Computed values

Ga1 Sn3 Zr5 [P63/mcm, no. 193], structure optimized with r2SCAN by LAK => ρλ along the a axis at constant λ 33.9 ×10⁻¹⁶ Ω m², ρλ along the c axis at constant λ 12.7 ×10⁻¹⁶ Ω m², ρ0λ from the directionally averaged conductivity in the constant-mean-free-path approximation 21.8 ×10⁻¹⁶ Ω m²